Simulation summary

an adatom of Cl on free-standing monolayer GaTe was studied in dielectric-dependent range-separated hybrid r2SCAN (remark: such values missed their lab check), where its transition level above valence band (+1/0) equals 0.85 eV, its transition level below conduction band (+1/0) equals 1.98 eV, its transition level relative to the vacuum level (+1/0) equals -5.23 eV, its transition level above valence band (0/-1) equals 1.47 eV, its transition level below conduction band (0/-1) equals 1.37 eV and its transition level relative to the vacuum level (0/-1) equals -4.62 eV.
Within LAK on r2SCAN+rVV10 geometries, substitutionally Br-doped HfS2 (P-3m1, 2.08% of S sites, 6.2×10²⁰ cm⁻³) (ordered uncharged dopants in a bulk layered crystal, r2SCAN+rVV10-optimized lattice of the undoped material, spin-orbit effects ignored) (remark: not checked against measurements) is found to have a number of free electrons per dopant of 1.
Within RPBE on r2SCAN+rVV10 geometries, a shorted capacitor of wurtzite Al0.67Sc0.33N (0001) on Pt(111) and under Nb-ended NbN(111) (8 cation planes thick, ordered alloy with zigzag chains of the rarer cation, fcc Pt and rock-salt NbN strained to fit the film, abrupt single-domain model, polarized away from the top interface) (remark: the same calculation in HSE06 missed its lab check; the top electrode is strained by up to 5.0%) is found to have an electron barrier (interface that the polarization points away from) of 1.11 eV, an electron barrier (interface that the polarization points toward) of 2.02 eV, a hole barrier (interface that the polarization points away from) of 1.92 eV and a hole barrier (interface that the polarization points toward) of 1.00 eV.
Within G0W0@ωB97X-D3(BJ)//ωB97X-D3(BJ), gaseous MoCl3(NEt2) (name: trichloro(diethylamido)molybdenum) (remark: not checked against measurements) is found to have a binding energy of occupied level 13 (counted from the highest, with levels of like energy grouped) of 13.1 eV, a binding energy of occupied level 14 (counted from the highest, with levels of like energy grouped) of 13.6 eV, a binding energy of occupied level 15 (counted from the highest, with levels of like energy grouped) of 14.0 eV, a binding energy of occupied level 16 (counted from the highest, with levels of like energy grouped) of 14.3 eV, a binding energy of occupied level 17 (counted from the highest, with levels of like energy grouped) of 14.8 eV and a binding energy of occupied level 18 (counted from the highest, with levels of like energy grouped) of 15.2 eV.
Within harmonic transition-state theory on optB88-vdW//rev-vdW-DF2, the reaction cyclo[CH(Si)CHCHCHCH]* → (Cp)* + Si* on Si/Ti-terminated Ti5Si3(0001) (remark: the same calculation in rev-vdW-DF2 missed its lab check on barriers; the program warned about an electronic state) is found to have a log10 of the forward rate constant in s⁻¹ (200 °C) of 12.6, a log10 of the forward rate constant in s⁻¹ (300 °C) of 12.7, a log10 of the forward rate constant in s⁻¹ (400 °C) of 12.8 and a log10 of the backward rate constant in s⁻¹ (300 °C, per site at unit coverages) of 2.5.
Within r2SCAN, S_N-V_N in wurtzite aluminum nitride [P63mc, no. 186] (ground-state configuration in each charge state) (remark: not checked against measurements) is found to have a transition level above valence band (+1/0) of 3.57 eV, a pressure coefficient of the transition level's height above the valence band (+1/0) of 7 meV/GPa and a pressure coefficient of the transition level's depth below the conduction band (+1/0) of 35 meV/GPa.
Within r2SCAN with HSE06 band edges + a polaron self-interaction correction, Be_Si in zircon-type hafnium orthosilicate is found to have a zero phonon line (electron capture at charge -1) of 5.23 eV, a relaxation energy (electron capture at charge -1) of 1.36 eV, a mean phonon energy (electron capture at charge -1) of 63 meV, a lower bound on the Huang Rhys factor (electron capture at charge -1) of 21.7, a classical barrier to nonradiative capture (electron capture at charge -1) of 2.75 eV and an emission width at 300 K (electron capture at charge -1) of 0.75 eV.
Within r2SCAN on HSE06 geometries, a vanadium substitutional in diamond-cubic germanium [Fd-3m, no. 227] (at the measured lattice, charge -1, spin 1, about Td symmetry, nucleus: Ge with 4 Ge at 2.44 to 2.45 Å, 6.19 Å from the atom with the most spin, mean of 12 alike) (remark: the isotropic part lacks core polarization) is found to have an isotropic ⁷³Ge hyperfine coupling a of 1.18 MHz and an axial ⁷³Ge hyperfine coupling b (A∥ = a + 2b) of 0.10 MHz.
the F_O defect in a-In-Ga-Zn-O with a cation ratio of In:Ga:Zn = 2:1:2 (O site with Zn–O = 1.97 Å and In–O = 2.04, 2.09 Å before defect formation) was studied in HSE06 (relaxed in HSE06) (remark: a learned potential made the glass; not checked against measurements; one site in one model), where its Fermi level, counted upwards from the conduction band minimum, at which the ion takes two electrons and parts into a neutral O vacancy and a distant ion (charge +1) equals 0.88 eV.
The removal of one surface atom as GaBr(g) on initially bare GaAs(110), after adsorbing 4.4 Br per nm² (1.35 nm² cell) was studied in HSE06//r2SCAN+rVV10 (remark: not checked against measurements; a rebuilt layer, which a real surface needn't reach; an upper bound), where its removal energy (at the easiest site found, with any ligands taken from the surface) equals 3.21 eV.
Ag [Fm-3m] (in shear on (110) along [001], other stresses relaxed) was studied in r2SCAN, where its distance between the Ag-Ag neighbours that the load stretches most (at 0% shear strain) equals 2.903 Å, its distance between the Ag-Ag neighbours that the load stretches most (at 1.4% shear strain) equals 2.918 Å, its distance between the Ag-Ag neighbours that the load stretches most (at 3.5% shear strain) equals 2.942 Å, its distance between the Ag-Ag neighbours that the load stretches most (at 7% shear strain) equals 2.984 Å, its distance between the Ag-Ag neighbours that the load stretches most (at 10.5% shear strain) equals 3.031 Å and its distance between the Ag-Ag neighbours that the load stretches most (at 14% shear strain) equals 3.082 Å.
cyclo[CH(O)CHCHCH2CHCH](ads) + O(ads) → cyclo[CH(O)CHCHCHCHCH](ads) + OH(ads) on Ir(100) was studied in r2SCAN+rVV10//rev-vdW-DF2 (remark: not checked against measurements), where its reaction energy (each species adsorbed separately) equals -0.44 eV.